Formula; Symmetry; Case; Functional; Remark; Result
PdMoHf2; Fm-3m, cubic; -; SCAN; -; "N(E) within ~0.2 eV of EF 0.362 states/eV per atom; Fermi-surface average of vF 4.460 10⁵ m/s"
TiTaCN; Pmn21, orthorhombic; -; r2SCAN; -; N(E) within ~0.2 eV of EF 0.258 states/eV per atom
Sn3RhIr2Mn3Ti3; Imm2, orthorhombic; -; RPA@r²SCAN; -; ΔE_mix vs. F-43m TiMnRhSn and F-43m TiMnIrSn -12.72 meV/atom
Sc4In3N7; R3m; -4.5% uniaxial strain along [0001], other dimensions held; r2SCAN; doubtful: two programs disagree under PBEsol; E_strained − E_unstrained 30.96 meV/atom